Relaxed structures from a DFT study of P on Cl's site in free-standing monolayer ZrNCl (β)

They can include metastable forms and reference structures, such as a clean host or a free molecule. Learned potentials proposed many of the starting structures, and made any amorphous part.

A slab (Cl53N54PZr54, charge -1, net moment 1 μB), relaxed in HSE06:
162
Lattice="16.2183 9.3637 0 -16.2183 9.3637 0 0 0 22" pbc="T T F"
Cl -3.616 8.311 7.848
Cl 0.002 8.338 7.835
Cl 3.611 8.335 7.837
Cl 7.207 8.324 7.837
Cl 10.799 8.314 7.835
Cl -1.803 11.446 7.839
Cl 1.813 11.468 7.844
Cl 9.015 11.461 7.849
Cl -7.223 14.544 7.846
Cl -3.611 14.553 7.835
Cl -3.589 2.081 7.856
Cl 0.022 2.069 7.859
Cl -9.029 5.237 7.873
Cl -5.409 5.204 7.867
Cl -1.794 5.188 7.858
Cl 1.814 5.18 7.865
Cl 5.4 5.175 7.862
Cl -7.248 8.322 7.875
Cl -14.409 8.367 7.907
Cl -10.904 8.376 7.949
Cl -12.648 11.417 7.908
Cl -9.047 11.423 7.887
Cl -5.426 11.425 7.851
Cl 5.413 11.472 7.851
Cl 0.021 14.584 7.862
Cl 3.604 14.609 7.888
Cl -1.778 17.688 7.866
Zr 1.746 1.07 9.697
Zr -3.582 4.147 9.688
Zr -7.202 4.17 9.678
Zr 0.009 4.189 9.668
Zr 3.62 4.172 9.691
Zr -9.025 7.29 9.707
Zr -5.407 7.273 9.678
Zr -1.809 7.291 9.656
Zr 1.812 7.303 9.653
Zr 5.417 7.297 9.653
Zr 9.001 7.279 9.652
Zr -7.232 10.391 9.681
Zr -3.616 10.392 9.657
Zr 0.002 10.414 9.652
Zr 3.61 10.422 9.655
Zr 7.211 10.418 9.657
Zr 10.804 10.405 9.656
Zr 14.396 10.386 9.668
Zr -9.011 13.51 9.675
Zr -5.416 13.511 9.655
Zr -1.811 13.512 9.653
Zr 1.813 13.531 9.675
Zr 5.408 13.553 9.681
Zr -3.619 16.625 9.652
Zr 0.002 16.627 9.691
Zr -12.646 7.326 9.759
Zr -10.862 10.41 9.759
N -5.394 3.129 10.11
N -1.754 3.097 10.118
N -7.21 6.247 10.124
N -3.601 6.222 10.111
N 7.203 6.23 10.096
N 10.793 6.231 10.088
N -10.836 6.273 10.147
N 0.001 6.285 10.085
N 3.62 6.264 10.092
N 12.581 9.337 10.085
N -9.045 9.363 10.147
N -5.421 9.354 10.107
N -1.8 9.369 10.092
N 1.806 9.381 10.088
N 5.409 9.384 10.091
N 9.009 9.365 10.092
N -10.817 12.477 10.14
N -7.21 12.469 10.108
N -3.618 12.466 10.091
N 0.002 12.496 10.096
N 3.619 12.5 10.108
N 7.212 12.497 10.107
N -1.81 15.586 10.092
N 1.809 15.609 10.14
N 0.008 0.009 10.15
N 1.801 3.103 10.15
N -12.745 9.443 10.283
N -3.567 4.143 11.827
N -7.184 4.16 11.825
N -0.007 4.243 11.799
N 3.668 4.225 11.831
N 7.217 4.171 11.825
N -5.397 7.262 11.825
N -1.804 7.295 11.811
N 1.81 7.317 11.801
N 5.422 7.303 11.803
N 9.014 7.285 11.802
N -7.202 10.392 11.827
N -3.616 10.398 11.807
N -0.006 10.4 11.802
N 3.618 10.413 11.806
N 7.211 10.422 11.807
N 10.795 10.401 11.81
N 14.343 10.365 11.798
N -5.413 13.509 11.806
N -1.808 13.497 11.803
N 1.802 13.519 11.826
N 5.413 13.526 11.827
N -3.626 16.627 11.801
N -0.029 16.56 11.83
N -12.607 7.303 11.884
N -9.01 7.286 11.852
N -10.831 10.388 11.884
Zr 0 6.296 12.246
Zr 7.215 6.25 12.25
Zr 12.566 9.34 12.246
Zr -1.81 9.37 12.246
Zr 1.809 9.384 12.242
Zr 5.417 9.379 12.245
Zr 8.999 9.365 12.246
Zr -3.613 12.471 12.245
Zr -5.418 15.59 12.242
N 1.651 1.13 12.291
Zr -5.38 3.117 12.259
Zr -1.728 3.077 12.262
Zr 5.424 3.135 12.304
Zr 1.796 3.298 12.292
Zr -10.812 6.243 12.292
Zr -7.202 6.237 12.273
Zr -3.588 6.224 12.259
Zr 3.627 6.288 12.251
Zr -5.404 9.348 12.258
Zr 16.065 9.282 12.293
Zr -9.011 9.366 12.291
Zr -7.207 12.476 12.261
Zr 0 12.475 12.25
Zr 3.611 12.486 12.261
Zr 7.221 12.494 12.258
Zr -1.831 15.561 12.251
Zr 1.797 15.587 12.304
Zr -12.642 9.379 12.43
P 0.652 1.706 13.86
Cl -3.56 2.057 14.079
Cl -5.381 5.187 14.074
Cl -1.759 5.176 14.078
Cl 9.021 5.208 14.065
Cl 1.814 5.284 14.085
Cl 5.441 5.255 14.082
Cl -10.794 8.313 14.131
Cl -7.19 8.315 14.086
Cl -3.594 8.316 14.069
Cl 0 8.343 14.061
Cl 3.617 8.347 14.062
Cl 7.217 8.336 14.062
Cl 10.794 8.313 14.062
Cl -5.396 11.437 14.066
Cl -1.809 11.431 14.06
Cl 1.802 11.432 14.067
Cl 5.417 11.439 14.066
Cl 9.021 11.44 14.068
Cl -8.956 11.455 14.09
Cl -3.619 14.543 14.064
Cl -0.028 14.509 14.082
Cl 3.621 14.514 14.089
Cl 7.224 14.554 14.088
Cl -1.866 17.638 14.084
Cl -12.404 11.509 14.163
Cl 1.851 17.475 14.165

A slab (Cl53N54PZr54, charge -2), relaxed in HSE06:
162
Lattice="16.2183 9.3637 0 -16.2183 9.3637 0 0 0 22" pbc="T T F"
Cl 0 2.08 7.873
Cl -5.397 5.197 7.897
Cl -1.802 5.208 7.901
Cl 1.803 5.208 7.901
Cl 5.399 5.197 7.897
Cl -14.41 8.319 7.9
Cl -10.781 8.305 7.873
Cl -7.19 8.315 7.883
Cl -3.601 8.33 7.884
Cl 3.602 8.33 7.884
Cl 7.192 8.315 7.882
Cl 10.782 8.305 7.873
Cl 14.412 8.319 7.9
Cl 0.001 8.358 7.873
Cl -12.608 11.441 7.901
Cl -9.004 11.438 7.884
Cl -5.406 11.444 7.883
Cl 5.407 11.444 7.883
Cl 9.006 11.438 7.884
Cl 12.609 11.441 7.9
Cl -1.804 11.462 7.882
Cl 1.805 11.462 7.882
Cl -7.222 14.554 7.882
Cl -3.611 14.563 7.884
Cl 0.001 14.574 7.897
Cl 3.612 14.563 7.884
Cl 7.224 14.554 7.883
Zr -1.8 1.041 9.728
Zr 1.801 1.041 9.728
Zr -3.57 4.141 9.748
Zr 3.57 4.141 9.748
Zr -7.189 4.152 9.708
Zr 0.001 4.159 9.728
Zr 7.19 4.152 9.708
Zr -12.603 7.281 9.703
Zr -8.995 7.274 9.701
Zr -5.388 7.27 9.708
Zr -1.797 7.292 9.704
Zr 1.798 7.292 9.704
Zr 5.389 7.27 9.708
Zr 8.996 7.274 9.701
Zr 12.604 7.281 9.703
Zr -10.806 10.395 9.703
Zr -7.202 10.396 9.703
Zr -3.6 10.412 9.703
Zr 0.001 10.42 9.701
Zr 3.601 10.412 9.703
Zr 7.203 10.396 9.703
Zr 10.807 10.395 9.703
Zr -5.415 13.523 9.703
Zr -1.8 13.546 9.708
Zr 1.801 13.546 9.708
Zr 5.416 13.523 9.703
Zr 0.001 16.685 9.748
N -10.792 6.231 10.138
N -7.194 6.234 10.143
N -3.592 6.241 10.149
N 3.593 6.241 10.148
N 7.195 6.234 10.143
N 10.793 6.231 10.138
N 0.001 6.291 10.131
N -12.571 9.338 10.131
N 12.572 9.338 10.131
N -8.99 9.351 10.138
N -5.396 9.36 10.142
N -1.8 9.386 10.138
N 1.802 9.386 10.138
N 5.397 9.36 10.142
N 8.992 9.351 10.138
N -10.818 12.474 10.148
N -7.215 12.478 10.142
N -3.605 12.494 10.142
N 0.001 12.5 10.143
N 3.606 12.494 10.142
N 7.216 12.478 10.142
N 10.82 12.475 10.149
N -1.807 15.616 10.148
N 1.808 15.616 10.148
N 0.001 0.032 10.163
N -1.773 3.104 10.163
N 1.774 3.104 10.163
N 0 4.255 11.84
N -14.334 10.356 11.84
N 14.335 10.357 11.84
N -3.616 4.168 11.877
N 3.618 4.168 11.877
N -8.997 7.275 11.852
N -5.401 7.281 11.857
N -1.811 7.311 11.852
N 1.813 7.312 11.852
N 5.402 7.281 11.857
N 8.998 7.275 11.852
N -10.781 10.397 11.852
N -7.198 10.4 11.853
N -3.605 10.413 11.853
N 0.001 10.419 11.852
N 3.607 10.413 11.853
N 7.199 10.4 11.853
N 10.783 10.397 11.852
N -9.013 13.521 11.857
N -5.413 13.518 11.853
N -1.803 13.529 11.857
N 1.804 13.529 11.857
N 5.414 13.518 11.853
N 9.014 13.521 11.857
N -3.624 16.623 11.852
N 0.001 16.631 11.877
N 3.625 16.623 11.852
Zr -5.384 3.119 12.306
Zr 5.385 3.119 12.305
Zr -10.804 6.238 12.294
Zr -7.196 6.235 12.297
Zr -3.592 6.224 12.306
Zr 3.593 6.224 12.305
Zr 7.197 6.235 12.297
Zr 10.805 6.238 12.294
Zr 0.001 6.262 12.295
Zr -12.596 9.353 12.295
Zr -9.003 9.359 12.294
Zr -5.398 9.359 12.295
Zr -1.801 9.372 12.294
Zr 1.802 9.372 12.294
Zr 5.399 9.359 12.295
Zr 9.004 9.358 12.294
Zr 12.597 9.353 12.295
Zr -7.215 12.48 12.295
Zr -3.603 12.493 12.295
Zr 0.001 12.497 12.297
Zr 3.605 12.493 12.295
Zr 7.216 12.48 12.295
Zr -1.792 15.625 12.305
Zr 1.793 15.625 12.305
Zr 0.001 0.113 12.417
Zr -1.703 3.064 12.417
Zr 1.704 3.064 12.417
P 0 2.08 14.067
Cl -5.424 5.212 14.127
Cl 5.425 5.212 14.127
Cl -1.818 5.262 14.124
Cl 1.819 5.262 14.124
Cl -10.778 8.303 14.116
Cl -7.2 8.322 14.113
Cl -3.61 8.344 14.116
Cl 3.611 8.345 14.116
Cl 7.201 8.322 14.113
Cl 10.779 8.303 14.116
Cl 0.001 8.361 14.116
Cl -12.553 11.427 14.124
Cl -8.988 11.438 14.116
Cl -5.405 11.444 14.112
Cl 5.407 11.444 14.112
Cl 8.989 11.438 14.116
Cl 12.554 11.427 14.124
Cl -1.805 11.451 14.113
Cl 1.806 11.451 14.113
Cl -3.619 14.549 14.116
Cl 0.001 14.544 14.127
Cl 3.621 14.549 14.116
Cl -7.212 14.558 14.113
Cl 7.213 14.559 14.113
Cl -1.846 17.642 14.124
Cl 1.847 17.642 14.124

A slab (Cl53N54PZr54, charge +2), relaxed in r2SCAN+rVV10:
162
Lattice="16.2167 9.3627 0 -16.2167 9.3627 0 0 0 22" pbc="T T F"
Cl -3.588 2.094 7.517
Cl -0.016 2.117 7.488
Cl 3.589 2.072 7.499
Cl -5.423 5.217 7.513
Cl -1.776 5.18 7.548
Cl 5.387 5.18 7.522
Cl 9.018 5.205 7.495
Cl -9.069 5.252 7.543
Cl -7.248 8.328 7.524
Cl -3.596 8.304 7.517
Cl 0.012 8.254 7.542
Cl 3.592 8.298 7.521
Cl 7.206 8.333 7.5
Cl 10.833 8.343 7.507
Cl 14.456 8.345 7.528
Cl -9.042 11.432 7.527
Cl -5.4 11.436 7.501
Cl -1.784 11.42 7.51
Cl 1.806 11.425 7.515
Cl 5.393 11.465 7.518
Cl 8.995 11.472 7.508
Cl -3.572 14.574 7.508
Cl 0.024 14.573 7.52
Cl 1.819 17.669 7.5
Cl 1.797 5.116 7.581
Cl -10.915 8.372 7.596
Cl 3.595 14.604 7.553
Zr 1.774 1.048 9.153
Zr -1.819 1.054 9.305
Zr -7.234 4.181 9.305
Zr -3.632 4.184 9.291
Zr 3.623 4.155 9.339
Zr -9.039 7.3 9.339
Zr -5.421 7.293 9.301
Zr -1.796 7.253 9.325
Zr 1.804 7.256 9.336
Zr 5.415 7.288 9.291
Zr 9.016 7.294 9.281
Zr -7.209 10.407 9.294
Zr -3.596 10.387 9.291
Zr 0.002 10.374 9.306
Zr 3.606 10.389 9.301
Zr 7.198 10.423 9.291
Zr 10.799 10.418 9.293
Zr -8.988 13.533 9.286
Zr -5.391 13.522 9.281
Zr -1.793 13.507 9.295
Zr 1.808 13.491 9.296
Zr 5.38 13.551 9.327
Zr -3.597 16.646 9.299
Zr 0.011 16.624 9.311
Zr 0.02 4.119 9.386
Zr -12.653 7.33 9.4
Zr -10.834 10.418 9.356
N 7.218 6.249 9.745
N 10.822 6.247 9.744
N 9.005 9.38 9.748
N -7.195 12.486 9.745
N -3.59 12.473 9.748
N 0.043 0.032 9.769
N -5.425 3.135 9.758
N -1.812 3.135 9.788
N -3.614 6.25 9.769
N 0.009 6.166 9.829
N 3.613 6.235 9.777
N -10.88 6.294 9.833
N -7.234 6.261 9.775
N -1.796 9.331 9.768
N 1.805 9.336 9.776
N -9.03 9.379 9.784
N -5.407 9.364 9.754
N 5.409 9.368 9.754
N 12.623 9.377 9.766
N -10.799 12.482 9.779
N 0.003 12.461 9.761
N 3.606 12.474 9.772
N 7.181 12.51 9.769
N -1.778 15.608 9.769
N 1.812 15.588 9.795
N 1.829 3.004 9.88
N -12.756 9.463 9.915
N 9.023 7.296 11.449
N -5.387 13.527 11.449
N -1.84 1.073 11.51
N -7.226 4.174 11.474
N -3.641 4.18 11.464
N 3.657 4.197 11.496
N -9.03 7.292 11.502
N -5.416 7.288 11.471
N -1.794 7.255 11.494
N 1.801 7.261 11.503
N 5.425 7.298 11.46
N -10.807 10.401 11.506
N -7.197 10.408 11.46
N -3.595 10.392 11.461
N 0 10.381 11.475
N 3.604 10.393 11.473
N 7.205 10.421 11.461
N 10.802 10.415 11.465
N -8.974 13.542 11.456
N -1.796 13.509 11.466
N 1.8 13.483 11.47
N 5.385 13.551 11.497
N -3.598 16.646 11.463
N 0.023 16.591 11.518
N 0.018 4.074 11.607
N -12.684 7.354 11.61
Zr -1.888 3.159 11.911
Zr 10.812 6.241 11.912
Zr -7.218 6.252 11.942
Zr -3.626 6.259 11.94
Zr 3.642 6.281 11.948
Zr 7.233 6.261 11.917
Zr -1.803 9.348 11.936
Zr 16.023 9.254 11.906
Zr -8.98 9.373 11.948
Zr -5.401 9.368 11.925
Zr 1.805 9.351 11.942
Zr 5.417 9.372 11.926
Zr 8.997 9.373 11.918
Zr 12.56 9.36 11.94
Zr -0.007 12.447 11.932
Zr -7.178 12.492 11.917
Zr -3.602 12.468 11.918
Zr 3.609 12.458 11.943
Zr 7.193 12.496 11.936
Zr 10.776 12.495 11.928
Zr 1.794 15.511 11.928
Zr -1.824 15.56 11.941
Zr 1.906 3.222 12.039
Zr -0.001 6.23 11.986
Zr -10.827 6.256 11.986
Zr -10.74 12.518 11.952
N 1.632 1.05 12.09
Zr -12.556 9.411 12.061
P 1.002 1.188 13.725
Cl -3.595 2.089 13.734
Cl -9.021 5.21 13.742
Cl -5.417 5.205 13.726
Cl 5.463 5.245 13.725
Cl 9.034 5.215 13.706
Cl -7.199 8.335 13.73
Cl -3.607 8.321 13.726
Cl -0.001 8.309 13.743
Cl 3.623 8.328 13.732
Cl 7.223 8.336 13.712
Cl 10.804 8.327 13.715
Cl -5.391 11.448 13.711
Cl -1.802 11.434 13.72
Cl 1.8 11.43 13.729
Cl 5.405 11.445 13.728
Cl -8.946 11.465 13.72
Cl 9.004 11.451 13.719
Cl -3.604 14.553 13.715
Cl 0.011 14.557 13.742
Cl -1.85 17.638 13.743
Cl -1.819 5.162 13.751
Cl 1.84 5.211 13.79
Cl -10.779 8.35 13.781
Cl -12.33 11.578 13.81
Cl 3.565 14.574 13.76
Cl -14.136 8.862 14.512

A slab (Cl53N54PZr54, charge +2), relaxed in rev-vdW-DF2:
162
Lattice="16.242 9.3773 0 -16.242 9.3773 0 0 0 22" pbc="T T F"
Cl -3.595 2.097 7.516
Cl -0.015 2.119 7.491
Cl 3.59 2.071 7.502
Cl -5.434 5.224 7.513
Cl -1.778 5.187 7.548
Cl 5.394 5.186 7.522
Cl -9.085 5.26 7.543
Cl -7.261 8.34 7.524
Cl -3.603 8.316 7.517
Cl 0.01 8.265 7.542
Cl 3.596 8.309 7.521
Cl 7.216 8.345 7.5
Cl 10.85 8.355 7.506
Cl -9.058 11.448 7.528
Cl -1.788 11.436 7.51
Cl 1.808 11.442 7.515
Cl -5.41 11.453 7.501
Cl 5.4 11.483 7.518
Cl 9.008 11.489 7.508
Cl -7.211 14.589 7.495
Cl -3.578 14.595 7.507
Cl 0.023 14.594 7.52
Cl -1.765 17.734 7.528
Cl 1.821 17.698 7.504
Cl 1.799 5.123 7.581
Cl -10.935 8.384 7.598
Cl 3.599 14.627 7.554
Zr 1.776 1.048 9.166
Zr -1.823 1.055 9.307
Zr -7.247 4.187 9.307
Zr -3.64 4.19 9.294
Zr 3.628 4.161 9.342
Zr -9.055 7.311 9.343
Zr -5.431 7.303 9.304
Zr -1.799 7.263 9.328
Zr 1.805 7.266 9.34
Zr 5.423 7.299 9.293
Zr 9.03 7.305 9.284
Zr -7.222 10.423 9.297
Zr -3.603 10.402 9.294
Zr 0.001 10.389 9.309
Zr 3.61 10.404 9.304
Zr 7.208 10.439 9.293
Zr 10.814 10.433 9.295
Zr -5.4 13.543 9.283
Zr -1.797 13.527 9.298
Zr 1.81 13.51 9.299
Zr -9.003 13.552 9.289
Zr 5.387 13.571 9.33
Zr 0.01 16.648 9.314
Zr -3.604 16.672 9.302
Zr 0.02 4.124 9.39
Zr -12.674 7.342 9.406
Zr -10.853 10.432 9.362
N 7.228 6.258 9.746
N 10.838 6.256 9.745
N 9.018 9.393 9.748
N -7.206 12.505 9.746
N -3.597 12.491 9.749
N 0.038 0.029 9.771
N -5.436 3.139 9.759
N -1.817 3.14 9.788
N 0.008 6.174 9.831
N 3.617 6.245 9.778
N -10.898 6.303 9.835
N -7.247 6.27 9.777
N -3.621 6.259 9.77
N -1.8 9.344 9.77
N 1.807 9.349 9.778
N -9.046 9.392 9.787
N -5.417 9.378 9.755
N 5.416 9.381 9.755
N 12.642 9.391 9.768
N -10.816 12.5 9.781
N 0.002 12.479 9.762
N 3.611 12.492 9.774
N 7.191 12.528 9.77
N -1.783 15.631 9.77
N 1.814 15.609 9.797
N 1.832 3.012 9.883
N -12.775 9.475 9.922
N -1.844 1.076 11.516
N -7.239 4.18 11.48
N -3.651 4.187 11.469
N 3.666 4.204 11.502
N -9.045 7.302 11.51
N -5.427 7.299 11.478
N -1.797 7.265 11.501
N 1.802 7.27 11.51
N 5.433 7.308 11.466
N 9.037 7.307 11.455
N -10.824 10.418 11.516
N -7.209 10.424 11.467
N -3.602 10.407 11.467
N -0.001 10.395 11.482
N 3.608 10.407 11.479
N 7.215 10.437 11.467
N 10.817 10.43 11.471
N -5.396 13.547 11.455
N -1.8 13.529 11.472
N 1.802 13.5 11.477
N -8.987 13.563 11.462
N 5.392 13.571 11.503
N 0.023 16.614 11.524
N -3.603 16.672 11.469
N 0.017 4.077 11.615
N -12.704 7.363 11.618
Zr -1.894 3.164 11.914
Zr -7.231 6.261 11.947
Zr -3.633 6.269 11.945
Zr 7.243 6.27 11.922
Zr 16.047 9.267 11.906
Zr -5.41 9.382 11.93
Zr -1.807 9.361 11.94
Zr 1.807 9.364 11.947
Zr 5.424 9.386 11.931
Zr 9.01 9.386 11.922
Zr 12.579 9.374 11.945
Zr -7.19 12.51 11.922
Zr -3.609 12.487 11.923
Zr -0.009 12.465 11.937
Zr 3.614 12.475 11.948
Zr 7.203 12.514 11.941
Zr 10.79 12.514 11.933
Zr 1.797 15.532 11.933
Zr -5.413 15.627 11.916
Zr -1.828 15.584 11.946
Zr 1.911 3.226 12.042
Zr -0.002 6.236 11.992
Zr -10.845 6.265 11.992
Zr 3.647 6.29 11.953
Zr -8.995 9.387 11.955
Zr -10.757 12.537 11.957
N 1.631 1.052 12.091
Zr -12.578 9.425 12.072
P 1 1.188 13.742
Cl -3.603 2.091 13.741
Cl -5.427 5.212 13.734
Cl 9.047 5.222 13.714
Cl 5.471 5.252 13.733
Cl -7.21 8.347 13.738
Cl -3.614 8.333 13.733
Cl 3.628 8.34 13.74
Cl 7.234 8.348 13.719
Cl 10.82 8.339 13.723
Cl 1.801 11.446 13.737
Cl -8.962 11.483 13.729
Cl -5.4 11.466 13.719
Cl -1.806 11.45 13.728
Cl 5.412 11.461 13.735
Cl 9.017 11.467 13.727
Cl -3.61 14.575 13.723
Cl 0.009 14.578 13.749
Cl -9.036 5.217 13.75
Cl -1.824 5.17 13.759
Cl 1.842 5.218 13.798
Cl -0.002 8.32 13.75
Cl -10.793 8.362 13.79
Cl -12.355 11.597 13.819
Cl 3.57 14.592 13.768
Cl -1.852 17.667 13.75
Cl -14.131 8.854 14.509

A slab (Cl53N54PZr54, charge +1, net moment 1 μB), relaxed in rev-vdW-DF2:
162
Lattice="16.242 9.3773 0 -16.242 9.3773 0 0 0 22" pbc="T T F"
Cl -0.018 2.094 7.824
Cl -3.619 8.316 7.844
Cl 0.002 8.313 7.843
Cl 3.613 8.334 7.833
Cl 7.229 8.34 7.831
Cl 10.849 8.345 7.843
Cl -14.433 8.356 7.847
Cl -12.648 11.447 7.847
Cl -5.432 11.444 7.839
Cl -1.803 11.45 7.831
Cl 1.811 11.469 7.836
Cl 5.419 11.486 7.839
Cl 9.035 11.479 7.844
Cl -7.222 14.577 7.836
Cl -3.606 14.585 7.833
Cl -3.581 2.082 7.865
Cl -9.05 5.249 7.863
Cl -5.418 5.212 7.854
Cl -1.789 5.186 7.865
Cl 1.809 5.16 7.877
Cl 5.408 5.185 7.85
Cl -7.266 8.338 7.863
Cl -10.935 8.397 7.934
Cl -9.066 11.442 7.875
Cl 0.018 14.604 7.85
Cl 3.604 14.633 7.875
Cl -1.76 17.733 7.877
Zr 1.758 1.069 9.535
Zr -1.807 7.287 9.645
Zr 1.812 7.301 9.643
Zr 5.429 7.307 9.627
Zr 9.027 7.296 9.631
Zr -3.62 10.405 9.631
Zr 0 10.415 9.631
Zr 3.617 10.427 9.629
Zr 7.226 10.436 9.631
Zr 10.832 10.424 9.645
Zr -9.015 13.54 9.644
Zr -5.416 13.534 9.629
Zr -1.809 13.526 9.627
Zr 1.813 13.541 9.644
Zr -3.613 16.661 9.643
Zr -7.222 4.18 9.65
Zr -3.609 4.168 9.652
Zr 0.014 4.167 9.681
Zr 3.635 4.178 9.665
Zr -12.666 7.337 9.731
Zr -9.047 7.307 9.679
Zr -5.426 7.29 9.65
Zr -10.883 10.426 9.731
Zr -7.241 10.413 9.652
Zr 14.444 10.408 9.681
Zr 5.408 13.568 9.652
Zr 0.004 16.643 9.665
N -5.409 3.132 10.107
N -1.785 3.114 10.128
N -3.613 6.244 10.107
N 0.006 6.242 10.112
N 7.224 6.249 10.089
N -10.862 6.281 10.137
N -7.237 6.262 10.115
N 3.621 6.268 10.091
N -9.066 9.392 10.137
N -5.43 9.369 10.098
N -1.807 9.368 10.09
N 1.811 9.383 10.087
N 5.425 9.391 10.082
N 9.03 9.384 10.09
N 12.644 9.376 10.112
N -10.825 12.491 10.128
N -7.221 12.494 10.096
N -3.616 12.487 10.082
N 0.005 12.499 10.089
N 3.616 12.51 10.096
N 7.218 12.521 10.098
N -5.416 15.621 10.087
N -1.813 15.611 10.091
N 1.817 15.632 10.128
N 1.825 3.069 10.165
N -16.183 9.388 10.164
N -12.809 9.479 10.276
N -7.213 4.172 11.821
N -3.598 4.161 11.824
N 3.687 4.236 11.827
N -9.032 7.299 11.846
N -5.414 7.286 11.821
N -1.807 7.29 11.819
N 1.812 7.307 11.812
N 5.438 7.32 11.799
N 9.029 7.3 11.802
N -7.226 10.412 11.82
N -3.617 10.404 11.803
N -0.002 10.411 11.802
N 3.617 10.422 11.801
N 7.228 10.433 11.803
N 10.83 10.423 11.819
N -5.413 13.537 11.801
N -1.815 13.511 11.799
N 1.807 13.528 11.816
N -9.007 13.552 11.816
N 5.416 13.555 11.82
N -0.02 16.57 11.827
N -3.618 16.658 11.811
N 0.003 4.189 11.859
N -12.639 7.334 11.88
N -10.867 10.404 11.88
N 14.42 10.407 11.859
Zr -5.416 3.128 12.277
Zr -1.813 3.13 12.268
Zr 5.451 3.145 12.311
Zr 1.865 3.314 12.324
Zr -10.833 6.255 12.301
Zr -7.221 6.253 12.285
Zr -3.612 6.252 12.277
Zr -0.001 6.288 12.286
Zr 3.646 6.31 12.272
Zr 7.233 6.262 12.263
Zr -9.029 9.38 12.301
Zr -5.42 9.371 12.27
Zr -1.81 9.378 12.264
Zr 1.811 9.389 12.26
Zr 5.428 9.397 12.258
Zr 9.02 9.381 12.264
Zr 12.6 9.36 12.286
Zr -7.209 12.499 12.271
Zr -3.62 12.481 12.258
Zr -0.002 12.485 12.263
Zr 3.618 12.496 12.271
Zr 7.221 12.511 12.27
Zr -5.421 15.618 12.26
Zr -1.837 15.568 12.272
Zr 1.806 15.587 12.311
Zr -0.133 18.609 12.323
N 1.58 1.171 12.442
Zr -12.663 9.395 12.43
P 0.707 1.675 13.941
Cl -3.576 2.078 14.089
Cl -5.404 5.204 14.077
Cl -1.783 5.183 14.089
Cl 9.035 5.215 14.065
Cl 1.837 5.29 14.104
Cl 5.454 5.259 14.082
Cl -10.833 8.338 14.127
Cl -7.214 8.335 14.084
Cl -3.607 8.329 14.07
Cl 0.001 8.346 14.071
Cl 7.23 8.349 14.061
Cl 10.819 8.329 14.071
Cl 3.627 8.36 14.066
Cl -1.811 11.444 14.061
Cl 1.806 11.448 14.065
Cl -8.985 11.473 14.085
Cl -5.409 11.454 14.066
Cl 5.423 11.46 14.066
Cl 9.03 11.462 14.07
Cl -0.022 14.528 14.082
Cl 3.618 14.548 14.085
Cl -3.622 14.559 14.066
Cl 7.222 14.583 14.084
Cl -1.858 17.645 14.104
Cl -12.443 11.545 14.176
Cl 1.828 17.506 14.176
